Relaxed structures from a DFT study of the recoil ejection of Cl from the surface of Mo(110), with half a layer of O in threefold hollows (2×1), then modified (added Cl: 7.2 per nm²)

They can include metastable forms, forms that only their symmetry keeps from distorting, and reference structures, such as a clean host or a free molecule. Many lattices were held, and may come from another functional. Learned potentials proposed many of the starting structures, and made any amorphous part.

A slab (8 Cl, 64 Mo and 8 O atoms), relaxed in r2SCAN with the first 32 atoms held:
80
Lattice="10.8912 0 0 -3.6304 10.2683 0 0 0 22.8" pbc="T T F"
Mo 0.908 1.284 2
Mo 3.63 1.284 2
Mo 6.353 1.284 2
Mo 9.076 1.284 2
Mo 0 3.851 2
Mo 2.723 3.851 2
Mo 5.446 3.851 2
Mo 8.168 3.851 2
Mo -0.908 6.418 2
Mo 1.815 6.418 2
Mo 4.538 6.418 2
Mo 7.261 6.418 2
Mo -1.815 8.985 2
Mo 0.908 8.985 2
Mo 3.63 8.985 2
Mo 6.353 8.985 2
Mo 0 0 4.223
Mo 2.723 0 4.223
Mo 5.446 0 4.223
Mo 8.168 0 4.223
Mo -0.908 2.567 4.223
Mo 1.815 2.567 4.223
Mo 4.538 2.567 4.223
Mo 7.261 2.567 4.223
Mo -1.815 5.134 4.223
Mo 0.908 5.134 4.223
Mo 3.63 5.134 4.223
Mo 6.353 5.134 4.223
Mo -2.723 7.701 4.223
Mo 0 7.701 4.223
Mo 2.723 7.701 4.223
Mo 5.446 7.701 4.223
Mo 3.632 1.286 6.433
Mo 9.078 1.286 6.433
Mo -0.039 3.852 6.412
Mo 5.407 3.852 6.412
Mo -1.795 9 6.443
Mo 3.651 9 6.443
Mo 0.928 1.273 6.461
Mo 6.373 1.272 6.461
Mo 2.709 3.856 6.484
Mo 8.155 3.856 6.484
Mo -0.888 6.395 6.495
Mo 1.866 6.374 6.454
Mo 4.558 6.395 6.495
Mo 7.311 6.374 6.454
Mo 0.952 8.96 6.474
Mo 6.397 8.96 6.474
Mo 0.201 7.662 8.545
Mo 5.647 7.662 8.545
Mo 1.771 2.495 8.605
Mo 4.465 2.49 8.644
Mo 7.217 2.495 8.605
Mo 9.911 2.49 8.644
Mo 0.097 0.006 8.709
Mo 5.543 0.006 8.709
Mo 0.672 4.873 8.655
Mo 6.118 4.873 8.655
Mo -2.432 7.829 8.709
Mo 3.014 7.829 8.709
Mo -0.771 10.248 8.722
Mo 4.675 10.248 8.722
Mo 3.153 5.275 9.011
Mo 8.599 5.275 9.011
O 1.586 6.576 9.574
O 7.031 6.576 9.574
O -0.847 4.186 9.758
O 4.598 4.186 9.758
O 3.05 1.652 9.865
O 8.496 1.652 9.865
O -2.191 9.417 9.912
O 3.255 9.417 9.912
Cl 0.3 1.652 10.56
Cl 5.746 1.652 10.56
Cl 0.522 9.28 10.577
Cl 5.968 9.28 10.577
Cl -1.29 6.818 10.709
Cl 4.156 6.818 10.709
Cl 1.905 4.199 10.841
Cl 7.35 4.199 10.842
